Simulation summary

Compound & Space group & Case & Method & Remark & Result \\
\hline
TiPt5P & P4/mmm, tetragonal & on the lattice of ScPt5P & PBEsol+DMFT & - & long-time d-shell moment in the paramagnet (maximum over sites) 0.219 μB; largest unscreened (instantaneous) d-shell local moment 1.561 μB; quasiparticle mass enhancement factor m*/mb 1.109 \\
MgCd2Te3 & Cmc21, orthorhombic & -0.75% uniaxial strain along [001] & DFT-PBEsol & doubtful & static dielectric constant κ 9.9 \\